DFT results

- GaCd2AgO4 (I-42m): DFT (r2SCAN) DOS at E_F 0.011 per eV per atom
- HgTlPF6 (Cm): r2SCAN+rVV10 shifted to the HSE06 gap refractive index extrapolated to infinite wavelength 1.87, optical dielectric constant 3.49, real part of the complex refractive index at 589 nm 1.95, birefringence Δn at long wavelengths 0.260, 589 nm birefringence 0.350, ν_d 13
- NbO2 (P21/c): DFT (r2SCAN) bulk/shear modulus ratio 2.09, longitudinal wave speed c_L 7.01 km s⁻¹, shear wave velocity 3.79 km s⁻¹, mean acoustic wave velocity 4.23 km s⁻¹, Debye temperature θ_D 548 K, minimum lattice thermal conductivity 1.5 W/m·K; vs observed: NbO2 (tetragonal, I41/a): longitudinal speed of sound = 7.832 km/s (296 K, Hill average from single-crystal constants, ultrasonic pulse), transverse speed of sound = 4.041 km/s (296 K, Hill average from single-crystal constants, ultrasonic pulse), Debye temperature = 594.8 K (296 K, from elastic constants, Hill average of measured single-crystal constants)
- AcFrPo2 (R-3m): r2SCAN+rVV10 formation energy per atom -1.49 eV per atom